Computed values

When Al8Cu3Ir (P422) is calculated with DFT-LDA (remark: doubtful: the cell and its end members may not have kept one structure), the energy of mixing from Al2Cu and Al2Ir in the I4/mcm structure is -2.029 meV/atom.